Computed values

1. YGeTaO6 [No. 163]: rSCAN (remark: doubtful: it includes the strain energy of another functional's geometry) ΔH_f -2.9 eV atom⁻¹
2. VS3 [P-1]: rVV10 maximum first-shell V–neighbour separation r_max 2.628 angstrom
3. Mo2Re2FeCoGa2 [No. 115]: BEEF-vdW net magnetization 0.1 μB/atom
4. NbNi2Zn3 [No. 123]: DFT (PBEsol) bulk modulus B 167 GPa